Simulation summary

F-43m GaP(110) on P213 RuSi(110) / r²SCAN+rVV10 with HSE06 band edges / valence offset (film less substrate) -0.98 eV / conduction offset (film less substrate) 0.54 eV
Ia-3 Dy2O3(110) on F-43m GaSb(110) / r²SCAN+rVV10 with HSE06 band edges (remark: 4f levels left out) / valence offset (film less substrate) -2.63 eV / conduction offset (film less substrate) 2.25 eV